Calculated properties

hybrid DFT (HSE06) run on wurtzite GaN (P63mc), Sn on Ga's site next to interstitial F, charge +1, spin 1/2, about C1 symmetry, nucleus: Ga with 4 N at 1.95 to 1.96 Å, 2.68 Å from the atom with the most spin (remark: the isotropic part lacks core polarization) finished: gallium-69 contact hyperfine constant = -28.0 MHz, b(⁶⁹Ga) (axial hf term, A∥ = a + 2b) = 0.75 MHz